Computed values

TiTc2Sb (Fm-3m, No. 225) by DFT (r2SCAN) → volume 15.6 Å3/atom
Li4Pb7 (Immm) by r2SCAN+rVV10 → volume 25.1 Å3/atom